We ran LAK ΔSCF on r²SCAN geometries on the O atom (of those within 4 Å) whose 1s level changes most at an O vacancy (charge 0) in indium gallium oxide (amorphous, 2 In per 1 Ga) (remark: not checked against measurements; a learned potential made the glass; some sites may ionize in a larger cell; some sites aren't minima in HSE06; some sites include a lasting rearrangement of the glass) and found that its core-level O 1s binding-energy shift (relative to its element's mean in the defect-free film, mean over the 8 sites where it's bonded to 3 In and 1 Ga) is 0.17 eV, its core-level O 1s binding-energy shift (relative to its element's mean in the defect-free film, mean over the 3 sites where it's bonded to 4 In) is 0.00 eV and its core-level O 1s binding-energy shift (relative to its element's mean in the defect-free film, mean over the 5 sites where it's bonded to 1 In and 2 Ga) is 0.30 eV.
We ran r²SCAN ΔSCF on HSE06 geometries on an O atom (bonded to 1 H at 0.96 Å, 1 Si at 1.68 Å and 1 Hf at 2.24 Å; bonded to the added H; 1.6 Å into the amorphous SiO2 from the interface) at interstitial H (charge +1; 2.0 Å into the amorphous SiO2 from the interface) in a stack of amorphous Hf0.5Zr0.5O2 on amorphous SiO2 (remark: atoms' shifts narrowly missed their lab check; one small model of the interface; includes this model's interface dipole; not converged with the cell's size) and found that its core-level O 1s binding-energy shift (relative to the mean line inside the amorphous Hf0.5Zr0.5O2 without the defect) is 3.79 eV.